First-principles data

## bulk ZrF4 (C2/c), etch reaction ZrF4(s) + 2 CH3COOH(g) → ZrF2(CH3COO)2(g) + 2 HF(g)
ωB97M-V//r2SCAN+rVV10 results
remark: only r2SCAN+rVV10 has a lab check's verdict
ΔE_rxn per atom removed (overall reaction): 2.75 eV

## Ir (#225), cleavage along a (111) plane doped with V at Ir sites, 3.91 V per nm² or 1 per 4 primitive cells of the plane, neutral cell, cut between atomic planes 2.22 Å apart
r2SCAN+rVV10 on r2SCAN geometries results
remark: the same calculation in r2SCAN missed its lab check
segregation energy per V atom from the bulk to the relaxed fracture surface (negative for an embrittler): 0.49 eV
relative change in relaxed W_sep vs. the pure crystal: 5.2 %